compound; symmetry; method; formation energy referenced to the C2/m phases of Al2O3 and Ga2O3 [meV per atom]
Al3GaO6; Cm; GGA-PBEsol; -3.293